Simulation summary

1. NbSe2Cl2 (C2/m): HSE06 calculated band gap E_g 2.06 eV
2. rock-salt BaTe, carriers: electrons: PBEsol, with HSE06's band energies best-axis electron mobility from a full-matrix-element calculation 58 cm²/Vs, weighted electron mobility μ(m*_DOS/m_e)^(3/2) 52 cm²/Vs, electron transport relaxation time τ_e 13 fs, magnitude of the Seebeck coefficient at an electron concentration of 10¹⁸ cm⁻³ in that model 460 uV/K, acoustic phonon contribution to electron resistivity (to the nearest 5%) 0.0 %, HSE06 electron DOS effective mass 0.93 mₑ
3. NbAsS (Immm, #71): r²SCAN (remark: the magnetic order is undecided) largest atomic magnetic moment 0.30 Bohr magnetons, magnetisation μ_0M 0.08 T, absolute spin polarisation at the Fermi level 36 %, energy change from FM to the most stable non-FM ordering 3 meV per magnetic atom
4. Cs2As3 (Fmmm, #69): r2SCAN+rVV10 ρ 4.19 g/cc, energy relative to the most stable decomposition products -32 meV/atom, cohesive energy (E_coh) 2.74 eV/atom
5. NaI (P63/mmc): r2SCAN+rVV10 formation enthalpy -1.40 eV/atom [experiment: NaI (Fm-3m): formation enthalpy = -287.8 kJ/mol (298 K)]
6. Dy3Rh2PdBi3 (P-62m, #189): a learned potential, quasi-harmonic to first order, on a structure that the potential relaxed and DFT didn't average linear thermal expansion coefficient at 300 K (machine-learning potential) 13.5 10⁻⁶/K, Grüneisen parameter γ at 300 K (MLIP) 2.17, α_V K_T (300 K, ML potential) 3.97 MPa/K, linear thermal expansion coefficient along the a axis at 300 K from a machine-learning potential 18.2 10⁻⁶/K, coefficient of thermal expansion in the b direction at 300 K calculated with a machine learning interatomic potential 18.2 10⁻⁶/K, axial thermal expansivity (1/c)(dc/dT) at 300 K from an ML potential 4.2 10⁻⁶/K
7. Li2SnO3 (C2/c), temperature: 300: Boltzmann equation in PET-MAD, on a structure that the potential relaxed and DFT didn't directionally averaged lattice contribution to the thermal conductivity at 300 K (MLFF + BTE) 1.93 W/mK, κ_L along the highest-κ_L direction (BTE, MLIP, 300 K) 2.16 W/mK, lowest principal lattice thermal conductivity (LTC) at 300 K from a phonon BTE calculation with a machine learning potential (MLP) 1.67 W/mK, ratio of κ_L along the most conductive direction to that along the least conductive at 300 K (Boltzmann transport, ML interatomic potential) 1.29, average lattice thermal conductivity without isotope scattering at 300 K from the Boltzmann transport equation with a machine-learned interatomic potential 1.94 W/mK, average phonon linewidth as a percentage of frequency at 300 K from a BTE calculation with a machine learning potential (MLP) 7.8 %
8. YTeCl (P4/nmm, #129), gap: HSE06, wavelength: 589, thickness: 500: r2SCAN with independent particles and HSE06's gap, at long wavelengths index of refraction n(λ → ∞) at the independent-particle level 2.84, independent-particle birefringence Δn in the long-wavelength limit 0.198